DFT results

With an optimally tuned hybrid (PBE-based), we obtain for monoclinic ErWO4Cl in C2/m (remark: 4f levels left out) a calculated optimally tuned hybrid-functional separation between the lowest direct gap and the fundamental gap of 0.40 eV, a short-range HFX fraction αSR (tuned) of 46.5 % and a spread of the Wannier function used for tuning of 1.38 Å².

Calculations on Na3LiCd4Al4P8 in P1 with an optimally tuned hybrid (PBE-based, with a spin-orbit correction) yield a calculated optimally tuned hybrid-functional separation between the lowest direct gap and the fundamental gap of 0.00 eV.